Calculated properties

Calculations on NbPd (space group P4/nmm) with MVS yield an electronic DOS in a window of about ±0.4 eV centered on the Fermi energy of 0.786 states/eV per atom.
With GGA-PBEsol, we obtain for MnCuCo4Sn2 (space group P4/mmm) (1 + 1 superlattice) a ρ_calc of 9.697 g/cm^3, a mean NN distance of 2.561 Å, a unit cell dimension a of 3.867 Å, a Mn–neighbour distance averaged over the 14 closest atoms of 2.723 Å and a Cu–neighbour distance averaged over the 14 closest atoms of 2.745 Å.
With MS-B86bl, we obtain for a sheet of Ni3GeTe2 (two layers, parallel, Te over Ge) an electronic DOS in a window of about ±0.2 eV centered on the Fermi energy of 0.515 states/eV per atom.
Calculations on CoNiCuAl3 (space group Pmma) ((2,2) superlattice) with r²SCAN yield an electronic DOS in a window of about ±0.4 eV centered on the Fermi energy of 0.346 states/eV per atom, a spin polarization near E_F of -1.38 % and a largest single-site spin moment (m_max) of 0.721 μB.